{"formula": "RuSi", "sg": "Pm-3m", "case": "Ca migration by the vacancy mechanism, on Ru's site, paired with a vacancy of Ru", "xc": "r2SCAN meta-GGA", "QB(Ca, TS) from Bader charge analysis [e]": 1.15, "μ(Ca) at the transition state [Bohr magnetons]": 0, "saddle-point relaxation volume [Å³]": 17.0, "d_min(Ca-Si) at the TS [Å]": 2.67, "d_min(Ca-Ru) at the TS [Å]": 2.79}